DFT results

PBEsol run on LuPrSe3 [Cmcm, No. 63] finished: largest local spin magnetic moment μ_spin = 1.937 μ_B
HSE06 run on CoNiAl4O8 [F-43m] (remark: not the ground state) finished: largest local spin magnetic moment μ_spin = 2.688 μ_B